Ni₂AuIn₂ (space group P4/mbm, tetragonal), (1 0 1) slab, 12.0 Å film / DFT-r2SCAN / specific surface energy 1.19 J m-2
CoFe (space group Pm-3m), (110) surface, 4.0 Å film / MEAM (force field) / specific surface energy 2.38 J m-2
Ti₄Nb₃Pt₂ (space group P-3m1, trigonal), (0001) slab, 8.4 Å film / r2SCAN+SOC / specific surface energy 3.74 J m-2
Ag₇In₆ (space group R-3m, rhombohedral), (10-11) slab, 4.8 Å film / DFT-PBEsol / specific surface energy 0.79 J m-2
CuInS₂ (space group Pnma, orthorhombic), (1 1 0) slab, 9.2 Å film / N12 (remark: doubtful: it includes the strain energy of another functional's geometry) / specific surface energy 0.19 J m-2
Rb2PdF3Cl (space group Amm2), (110) surface, 8.9 Å film / DFT-HSE06 / specific surface energy 0.21 J m-2
MgCdHgTe₃ (space group Cm, monoclinic), (0 1 0) slab, 4.6 Å film / SCAN+rVV10 (remark: doubtful: it includes the strain energy of another functional's geometry) / specific surface energy 0.29 J m-2
BaScAs (space group P4/nmm, tetragonal), (1 0 1) slab, 11.9 Å film / DFT-r2SCAN / specific surface energy 0.86 J m-2